Simulation summary

formula  case  theory  remark  gain of s electrons in the atom's sphere (relative to the same atom without the defect)
a-InGaZnO₄ model prepared by cooling at 270 K/ps  In atom (with a share of the trapped electrons; neighbours O at 2.15, 2.19, 2.33 and 2.42 Å; nearest metal Zn at 2.72 Å; 2.77 Å from the defect) at an O vacancy holding one H (charge -1; as H on metal; the missing O was bonded to 2 In and 2 Ga; nearest metals Ga at 2.1 Å, In at 2.4 Å, Ga at 2.4 Å, In at 2.8 Å and In at 3.2 Å)  r2SCAN meta-GGA  a learned potential made the glass; it may ionize in a larger cell; metals trap two of the electrons, and in HSE06 such forms are almost never as stable as charge +1; includes a lasting rearrangement of the glass  0.21